Calculated properties

- Al₂O₃ (amorphous, 7.2 surface OH per nm²), Cl atom (in a molecule with no bond to the surface; bonded to Si; accepting an H bond from O) of intact adsorbed SiMe3Cl, adsorbed at an areal density of 0.90/nm²: PBEsol ΔSCF on r2SCAN+rVV10 geometries (remark: not checked against measurements; one small patch, and a learned potential made the glass; the surface is metastable, as it has a lower form; at best metastable, as a reacted form is lower) core-level Cl 2p3/2 binding-energy shift (relative to Cl bonded to Si in gaseous SiMe3Cl) -0.65 eV
- bare Mo(110), Cl atom (bonded to 3 Mo of the surface; one of 2 alike) of reacted SiCl2 (split into Si (on Mo) and 2 × Cl (on Mo)), coverage 0.89 per nm²: r2SCAN ΔSCF on r2SCAN+rVV10 geometries (remark: not checked against measurements; other products may be lower) core-level Cl 2p3/2 binding-energy shift (relative to Cl bonded to Si in gaseous SiCl2, after adding the adsorbate-free surface's work function) -2.18 eV, initial-state part of the Cl 2p3/2 shift (relative to Cl bonded to Si in gaseous SiCl2, after adding the adsorbate-free surface's work function) 0.87 eV, final-state (screening) part of the Cl 2p3/2 shift (relative to Cl bonded to Si in gaseous SiCl2, after adding the adsorbate-free surface's work function) -3.05 eV
- bare Ru(0001) slab, Cl atom (in Cl2Ti; bonded to Ti, and to Ru of the surface; one of 2 alike) of the adsorbed product of the step TiCl3* → TiCl2* + Cl* (earlier: TiCl4 dissociates at its bond to Cl), adsorbed at an areal density of 0.99/nm²: PBEsol ΔSCF on r2SCAN+rVV10 geometries (remark: not checked against measurements; the product may have lower forms) core-level Cl 2p3/2 binding-energy shift (relative to Cl bonded to Ti in gaseous TiCl4, after adding the adsorbate-free surface's work function) -2.16 eV
- AlN(0001) with three NH₂ and one NH₃ per four outermost Al atoms, one on each, Cl atom (bonded to Hf; accepting an H bond from N; one of 4 alike) of intact adsorbed HfCl4, adsorbed at an areal density of 1.00/nm²: HSE06 ΔSCF on r2SCAN+rVV10 geometries (remark: not checked against measurements; the slab has an unscreened polarization field) core-level Cl 2p3/2 binding-energy shift (relative to Cl bonded to Hf in gaseous HfCl4) -4.71 eV
- (101̄0) surface of β-Si₃N₄ with NH₂ and NH coverages of 4.5 and 4.5 nm⁻², Cl atom (bonded to Hf; one of 4 alike) of intact adsorbed HfCl4, adsorbed at an areal density of 0.76/nm²: HSE06 ΔSCF on r2SCAN+rVV10 geometries (remark: not checked against measurements) core-level Cl 2p3/2 binding-energy shift (relative to Cl bonded to Hf in gaseous HfCl4) -3.53 eV
- bare Co(0001) slab, Cl atom (bonded to 3 Co of the surface; one of 2 alike) of reacted Cl2 (split into 2 × Cl (on Co)), adsorbed at an areal density of 1.19/nm²: PBEsol ΔSCF on r2SCAN+rVV10 geometries (remark: not checked against measurements; other products may be lower) core-level Cl 2p3/2 binding-energy shift (relative to Cl bonded to Cl in gaseous Cl2, after adding the adsorbate-free surface's work function) -4.08 eV
- hydroxylated monoclinic HfO2(001), with 7.6 bridging OH per nm², Cl atom (in Cl4Ta; bonded to Ta, and to Hf of the surface) of the adsorbed product of the step O-H* + TaCl5 → O-TaCl4* + HCl, coverage 0.95 per nm²: PBEsol ΔSCF on r2SCAN+rVV10 geometries (remark: not checked against measurements; the product may have lower forms) core-level Cl 2p3/2 binding-energy shift (relative to Cl bonded to Ta in gaseous TaCl5, the mean over its unlike such atoms) -2.08 eV
- Si-terminated bare CoSi₂(111) surface (outermost trilayer Si-Co-Si), Cl atom (in Cl3Zr; bonded to Zr) of reacted ZrCl4 (split into Cl3Zr (on Co and Si) and Cl (on Co and Si)), adsorbed at an areal density of 0.91/nm²: PBEsol ΔSCF on r2SCAN+rVV10 geometries (remark: not checked against measurements; other products may be lower) core-level Cl 2p3/2 binding-energy shift (relative to Cl bonded to Zr in gaseous ZrCl4, after adding the adsorbate-free surface's work function) -2.64 eV
- bare Cu(111) slab, Cl atom (in C2H6ClSi; bonded to Si, and to Cu of the surface) of reacted SiMe2Cl2 (split into C2H6ClSi (on Cu) and Cl (on Cu)), adsorbed at an areal density of 1.14/nm²: RPBE ΔSCF on r2SCAN+rVV10 geometries (remark: not checked against measurements; other products may be lower) core-level Cl 2p3/2 binding-energy shift (relative to Cl bonded to Si in gaseous SiMe2Cl2, after adding the adsorbate-free surface's work function) -2.23 eV
- ZrO₂(1̄11) (monoclinic, clean surface), Cl atom (bonded to 2 Zr of the surface) of reacted AlCl3 (split into AlCl2 (on O and Zr) and Cl (on Zr)), adsorbed at an areal density of 0.75/nm²: HSE06 ΔSCF on r2SCAN+rVV10 geometries (remark: not checked against measurements; other products may be lower) core-level Cl 2p3/2 binding-energy shift (relative to Cl bonded to Al in gaseous AlCl3) -3.14 eV
- α-cristobalite SiO2(101) with 4.9 single silanols per nm², Cl atom (in Cl3HTa; bonded to Ta; Cl-Ta 2.35 Å; one of 2 alike) of the adsorbed product of the step O-TaCl4* + SiH4 → O-TaHCl3* + SiH3Cl (earlier: TaCl5 binds at O-H and loses Cl as HCl), coverage 0.61 per nm²: HSE06 ΔSCF on r2SCAN+rVV10 geometries (remark: not checked against measurements; the product may have lower forms) core-level Cl 2p3/2 binding-energy shift (relative to Cl bonded to Ta in gaseous TaCl5, the mean over its unlike such atoms) -1.07 eV
- clean Si(100)-p(2×2) with buckled dimers, Cl atom (in CH3AlCl; bonded to Al) of reacted AlMe2Cl (split into CH3AlCl (on Si) and CH3 (on Si)), adsorbed at an areal density of 0.85/nm²: HSE06 ΔSCF on r2SCAN+rVV10 geometries (remark: not checked against measurements; other products may be lower) core-level Cl 2p3/2 binding-energy shift (relative to Cl bonded to Al in gaseous AlMe2Cl) -2.04 eV
- bare, unpassivated (101) surface of the anatase polymorph of TiO₂, Cl atom (bonded to Ti of the surface) of the adsorbed product of the step MoO2Cl2 → MoO2Cl* + Cl*, adsorbed at an areal density of 0.86/nm²: PBEsol ΔSCF on r2SCAN+rVV10 geometries (remark: not checked against measurements; the product may have lower forms) core-level Cl 2p3/2 binding-energy shift (relative to Cl bonded to Mo in gaseous MoO2Cl2) -3.38 eV
- bare RuAl(110) surface, Cl atom (in ClIn; bonded to In, and to Ru of the surface) of reacted InCl3 (split into ClIn (on Ru) and 2 × Cl (on Al and Ru)), adsorbed at an areal density of 1.00/nm²: PBEsol ΔSCF on r2SCAN+rVV10 geometries (remark: not checked against measurements; other products may be lower) core-level Cl 2p3/2 binding-energy shift (relative to Cl bonded to In in gaseous InCl3, after adding the adsorbate-free surface's work function) -2.91 eV
- bare Ir(111) slab, Cl atom (bonded to Mo, and to Ir of the surface; Cl-Mo 2.82 Å, Cl-surface Ir 2.36 Å) of intact adsorbed MoOCl4, adsorbed at an areal density of 0.98/nm²: r2SCAN ΔSCF on r2SCAN+rVV10 geometries (remark: not checked against measurements; partly dissociated, with a bond stretched by over 18%; at best metastable, as a reacted form is lower) core-level Cl 2p3/2 binding-energy shift (relative to Cl bonded to Mo in gaseous MoOCl4, after adding the adsorbate-free surface's work function) -2.68 eV, initial-state part of the Cl 2p3/2 shift (relative to Cl bonded to Mo in gaseous MoOCl4, after adding the adsorbate-free surface's work function) -0.20 eV, final-state (screening) part of the Cl 2p3/2 shift (relative to Cl bonded to Mo in gaseous MoOCl4, after adding the adsorbate-free surface's work function) -2.48 eV
- bare Si₀.₅Ge₀.₅(100) slab with surface dimers buckled in a p(2 × 2) pattern, Cl atom (bonded to Si of the surface) of reacted SiMe3Cl (split into C3H9Si (on Ge) and Cl (on Si)), adsorbed at an areal density of 0.82/nm²: r2SCAN ΔSCF on r2SCAN+rVV10 geometries (remark: not checked against measurements; one random arrangement of the alloy; other products may be lower) core-level Cl 2p3/2 binding-energy shift (relative to Cl bonded to Si in gaseous SiMe3Cl) -1.41 eV, initial-state part of the Cl 2p3/2 shift (relative to Cl bonded to Si in gaseous SiMe3Cl) 0.79 eV, final-state (screening) part of the Cl 2p3/2 shift (relative to Cl bonded to Si in gaseous SiMe3Cl) -2.20 eV